- a-InGaZnO4 at a low density of 5.24 g/cm³, O atom (bonded to 3 In and 1 Ga; 3.42 Å from the defect) at an O vacancy holding one H (charge -1; as H on metal; the missing O was bonded to 2 Ga and 1 Zn; nearest metals Zn at 1.5 Å, Ga at 1.7 Å, Ga at 2.1 Å, In at 3.3 Å and In at 3.8 Å): LAK on r²SCAN geometries (remark: such values missed their lab check; a learned potential made the glass; metals trap two of the electrons, and in HSE06 such forms are almost never as stable as charge +1) ¹⁷O quadrupole coupling constant (C_Q) 1.63 MHz
- Ca-Zr co-doped wurtzite AlN with 8.33% Ca and 8.33% Zr on the cation sites, no applied stress, one quasirandom Al40Ca4Zr4N48 supercell, lowest-energy route found for polarity inversion of 48 f.u., path unconstrained: HSE06 on r²SCAN+rVV10 geometries calculated energy gap (at the transition state) 3.59 eV
- gas-phase dissociative ionization e⁻ + TiCpBr2 → TiBr2⁺ + Cp + 2 e⁻: B2GP-PLYP-D3(BJ)//ωB97X-D3(BJ) (remark: not checked against measurements) Eth (thermochemical, 0 K) 12.12 eV
- H2S/Si(110):H, with each top-layer Si bonded to a single H, molecularly adsorbed at 0.80 per nm²: ωB97M-V//r²SCAN+rVV10 (remark: not checked against measurements) E_ads (negative for stable adsorption) -0.17 eV
- AsH3 adsorbed on the clean Ir(111) surface, molecularly adsorbed at 0.98 per nm²: rev-vdW-DF2 (remark: at best metastable, as a reacted form is lower in r2SCAN+rVV10) shortest bond from adsorbate As to surface Ir 2.40 angstrom
- bilayer of α-In2Se3-type Ga2S3 (fourfold side down) on α-In2Se3-type Ga2S3 (fourfold side up) midway between AcBbA BcCaB and AcBbA CaAbC stacking, stacking listed bottom to top, anions in uppercase: rev-vdW-DF2 (remark: not checked against measurements; sensitive to the choice of valence shells) energy referenced to the AcBbA BcCaB stacking sequence 14.10 meV per unit cell, vertical distance between the nearest atomic planes of adjacent layers 3.246 angstrom
- otherwise hydrogen-covered 4H-SiC(11-20), reaction SiH2(g) → SiH2* (addition to dangling bonds; the Si atom bridges the two sites) at two bonded surface atoms (bare Si and bare C), 1.07 nm² slab cell: r²SCAN+rVV10 r(Si-Si), bond formed, in the product geometry 2.26 angstrom, product-state bond length of the newly formed Si–C bond 1.91 angstrom
- cubic AlSb, C interstitial: DD-RSH-CAM nearest-neighbour C–Al distance, charge state +1 1.95 angstrom, nearest-neighbour C–Al distance, charge state 0 1.93 angstrom, nearest-neighbour C–Al distance, charge state -1 1.95 angstrom, nearest-neighbour C–Al distance, charge state -2 1.91 angstrom
- m-ZrO2(-111) fluorinated to 18.0 F per nm², reaction Zr(C2H5)2* + F* + C2H6(g) → Zr(C2H5)3* + HF(g) at a top Zr atom (originally bonded to already come out onto the surface, 6.4 Å from its site, and has 6 F), rebuilt surface structure, A_cell = 1.33 nm²: ωB97M-V//r²SCAN+rVV10 (remark: not checked against measurements; includes a rearrangement of the surface; the surface has many rebuilt forms, and lower ones may exist; the surface is metastable, as it has a lower form) ligand uptake energy (negative = exothermic) 2.91 eV
- H3O⁺-assisted Si–N bond scission by HF in water at a corner SiF-NH unit of the silicon nitride cage cluster Si4(NH)6 with its remaining corners capped by H, 3 more waters included explicitly, 1 mol dm⁻³ etchant with its components already associated, proceeds associatively: ωB97M-V/C-PCM//B3LYP-D4 (remark: this method missed its lab check; in ωB97M-V/SMD it lies below a neighboring minimum, so is no barrier from that side) ΔG‡(TS2) with respect to the separated reactants for Si–N bond scission at 25 °C -98.8 kJ/mol
- Σ11(332)[1-10] symmetric tilt GB in fcc Cu: r2SCAN radius of the largest interstitial hole, to the nearest nucleus 2.02 angstrom
- monoclinic AlCl3 in C2/m, No. 12: rev-vdW-DF2 ω_max (no LO–TO splitting) 437 cm⁻¹, zero-point vibrational energy 0.041 eV per atom, vibrational entropy S_vib(298 K), per mol f.u. 111.4 J/(mol K)
- reaction Al(CH3)3* → Al(CH3)2* + CH3* on Al/Ni-terminated NiAl(110) precovered with 5.3 CH3 per nm², simulation cell of 0.94 nm² in the surface plane: r²SCAN+rVV10//rev-vdW-DF2 (remark: the same calculation in rev-vdW-DF2 missed its lab check on clean surfaces' barriers; the saddle has no imaginary mode on a rigid slab) activation energy from the adsorbed reactant 0.15 eV, TS energy vs. gas-phase reactant -0.98 eV, change in transition-state energy from the clean surface, with both energies relative to the gas 0.04 eV
- gas-phase dissociation Cu(OMe)2 → Cu(OMe) + OCH3: B2GP-PLYP-D3(BJ)//ωB97X-D3(BJ) (remark: not checked against measurements; the double hybrid and the other functionals disagree) dissociation energy at 0 K 1.83 eV
- a-Si2N2O slab carrying 1.7 NH2, 3.4 OH and 3.4 NH per nm² of surface, etch step (*NH)2(*O)Si(OH) + HF(g) → (*NH)2SiF(OH) + *OH (HF breaking the Si-O back bond, with a neighbouring group of the surface as the proton's relay), at the silicon atom that originally has 1.62 and 1.66 Å Si-O bonds and 1.70 and 1.73 Å Si-N bonds, losing the 1.66 Å bond, 1.18 nm² per cell: rev-vdW-DF2//r²SCAN+rVV10 (remark: r2SCAN+rVV10 missed its lab check on barriers; a higher saddle may lie on the way; its edge-sharing tetrahedra may be unusually reactive; one patch of a glass that a learned potential made; one site of one small amorphous model; the saddle covers only a later part of the step; the saddle covers only part of the step; the surface is metastable, as it has a lower form) reverse activation energy 1.94 eV
- Cl-loss channel forming Rh(CO)⁻ in DEA to gaseous RhCl(CO): CCSD(T)//ωB97X-D3(BJ) (remark: not checked against measurements; a ground state's spin is unsure) Eth (thermochemical, 0 K) 1.82 eV
- outward diffusion of H at the Al-terminated Al3Ta(110) surface, 1.4 H atoms/nm², from its most stable site 2.15 to 4.3 Å deep to that up to 2.15 Å deep, no tunneling: rev-vdW-DF2 + harmonic transition-state theory (remark: not checked against measurements) log₁₀ rate constant (s⁻¹) at 200 °C 9.3, log₁₀ rate constant (s⁻¹) at 300 °C 9.9, log₁₀ rate constant (s⁻¹) at 400 °C 10.4
- β-ZrF4 (100) surface, reaction ZrCl3* + F* → Zr vacancy + ZrFCl3(g) at a top Zr atom (originally bonded to 6 F), lateral cell area of 1.54 nm²: ωB97M-V//r²SCAN+rVV10 (remark: not checked against measurements; a state may be metastable) E_des of the etch product 2.97 eV
- bare W(110), reaction [S]* + Mo(MeCp)(CO)2(NO) → [S]Mo(MeCp)(CO)(NO)* + CO (Mo(MeCp)(CO)2(NO) = dicarbonyl(methylcyclopentadienyl)(nitrosyl)molybdenum) at a full inhibitor layer of butanethiol (bound by BuSH → C4H9* + S* + ½ H2; 2.7 per nm²), 1.48 nm² cell, gas at 10 Pa: transition-state theory on optB88-vdW//r²SCAN+rVV10 (remark: not checked against measurements; with estimated vibrations) log10 of the net rate per site in s⁻¹ at 150 °C, ignoring competing reactions -11.4, log10 of the net rate per site in s⁻¹ at 250 °C, ignoring competing reactions -10.2, log10 of the net rate per site in s⁻¹ at 350 °C, ignoring competing reactions -9.4
- hydroxylated α-Al2O3(0001), with 15.3 bridging OH per nm², band of the O-H stretch of OH bonded to Hf (one mode per cell) at the reacting site after the step O-HfCl3* + H2O → O-HfCl2(OH)* + HCl (earlier: HfCl4 binds at O-H and loses Cl as HCl), 1.4 nm² cell: r²SCAN+rVV10 (remark: such values missed their lab check in r2SCAN+rVV10; the product may have lower forms) harmonic wavenumber 3847 cm⁻¹, fundamental frequency in the Morse oscillator model 3661 cm⁻¹, harmonic frequency with H replaced by D 2801 cm⁻¹
- interstitial H near the interface of Al2O3 on As-terminated In0.5Ga0.5As(001), 5.0 Å into the amorphous Al2O3 from interface 1, the upper As-terminated (001) face of In0.5Ga0.5As against Al2O3, bonded to 1 O at charge +1, bonded to 2 Al at charge -1: HISS (remark: one site in one model; its depth differs with its charge; the same calculation in HSE06 missed its lab check) E(+1/-1) − EV, with EV of In0.5Ga0.5As 0.09 eV
- ligand exchange [Sr(H2O)9]²⁺ + C2H4NO2⁻ ⇄ [Sr(C2H4NO2)(H2O)7]⁺ + 2 H2O in aqueous medium, ligand, in any protonation state: glycinate: PBE0-D3(BJ)/SMD//B3LYP-D4 with no outer waters (remark: the same calculation in ωB97M-V/SMD missed its lab check; the method's mean absolute error on like measurements is 8.8 log units) log₁₀ K_bind (25 °C) 6.0
- wet-etch step in which aqueous F⁻ breaks the Si-Ge bond of the SiGe cluster model Si(GeH3)2(OH)-GeH3, 1 M etchant, 3 more waters treated explicitly, associative channel: PBE0-D3(BJ)/SMD//B3LYP-D4 (remark: this method missed its lab check; no saddle was found, so a constrained structure stands in for it) ΔG‡(TS2) with respect to the separated reactants for Si–Ge bond scission at 25 °C 51.9 kJ/mol
- bare RuAl(110), N atom (bonded to 2 C and Ti, and to Ru of the surface; one of 2 alike) of intact adsorbed Ti(NMe2)4, coverage 1.00 per nm²: RPBE ΔSCF on r²SCAN+rVV10 geometries (remark: its lab check passed, but had no case like this) binding energy of the N 1s photoemission line (zero at the Fermi level, calibrated using one measured line) 398.54 eV
- wurtzite GaN in P63mc, No. 186, Sn-on-Ga substitution complexed with a vacancy on the N sublattice, charge 0, atom: Sn with 3 N at 2.11 to 2.17 Å, part of the defect: PBEsol ΔSCF on r²SCAN geometries (remark: such values missed their lab check, which had only other elements) Sn 3d core-level binding energy shift relative to substitutional Sn on the Ga site in charge state +1 -1.23 eV
- TiH(CH3)Cl2* ⟶ Ti(CH3)Cl2* + H* at the Al-terminated (110) facet of γ-phase TiAl: RPBE//rev-vdW-DF2 (remark: this method puts whole depositions too far uphill; may include the slab's own magnetism) reaction energy with each species adsorbed separately 0.00 eV
- Si2N• center near the Si4O5N2/Si(001) interface, distance from interface 2 into the amorphous Si4O5N2: 4.5 Å: HSE06 (remark: one site in one model) net spin magnetic moment in charge state 0 1 μ_B, N–Si bond length, the shortest bond of the N atom, in charge state 0 1.73 angstrom, net atomic charge on the N atom from IAO population analysis, charge state 0 -0.78 e, largest Hirshfeld-projected spin on any one atom, an N atom, charge state 0 0.76 μ_B
- cubic InAs in F-43m, No. 216, Si interstitial, 1×10²⁰ cm⁻³ of defects in the +2 charge state, neglecting phonon-carrier scattering: r²SCAN + T-matrix and Boltzmann transport (remark: this method missed its lab check on dopants that give free carriers; the defect's scattering is probably a little low; the host's gap nearly or wholly closes in this functional) defect contribution to the mean phonon scattering rate at 0.5 THz 0.027 ns⁻¹, defect contribution to the mean phonon scattering rate at 1 THz 2.0 ns⁻¹, defect contribution to the mean phonon scattering rate at 1.5 THz 51 ns⁻¹, defect contribution to the mean phonon scattering rate at 2 THz 86 ns⁻¹
- amorphous In-Ga-Zn oxide (In:Ga:Zn = 1:1:2), O atom (bonded to 3 Ga; 2.56 Å from the defect) at an O vacancy (charge 0; the missing O was bonded to 1 In and 2 Ga; nearest metals Ga at 1.5 Å, Ga at 1.6 Å, In at 2.3 Å, Zn at 3.1 Å and Ga at 3.4 Å): LAK on r²SCAN geometries (remark: such values missed their lab check; a learned potential made the glass) ¹⁷O quadrupole coupling constant (C_Q) 5.69 MHz
- gas-phase dissociation Pt(OAc)2⁻ → Pt(OAc)⁻ (rearranged) + OAc: ωB97M-V//ωB97X-D3(BJ) (remark: not checked against measurements) energy of dissociation at 0 K 4.26 eV
- reaction Mo(CH3C(CH2)(CH3)N)((CH3)3CN)Cl2* → Mo((CH3)3CN)Cl2* + CH3C(CH2)(CH3)N* on Mo(110): harmonic transition-state theory on optB88-vdW//rev-vdW-DF2 (remark: the same calculation in rev-vdW-DF2 missed its lab check on barriers; the barrier may be far too high, as the path may not begin at the reactant's lowest pose; further bonds break past the saddle) log10 kf(200 °C) in s⁻¹ 6.5, log10 kf(300 °C) in s⁻¹ 7.6, log10 kf(400 °C) in s⁻¹ 8.4
- GaAs (F-43m) with S on 3.7% of the As sites (8.1×10²⁰ cm⁻³), periodic array of neutral dopants, at the undoped r2SCAN lattice, no spin-orbit coupling: TASK on r²SCAN geometries (remark: the same calculation in HSE06 missed its lab check) absorption-edge blueshift of the pristine host in the rigid-band approximation (RBA) at equivalent electron doping 0.763 eV, rigid-band conductivity effective mass of the pure host at the same free-electron density 0.214 m0, rigid-band unscreened plasma energy of the pristine host at equal electron density 2.29 eV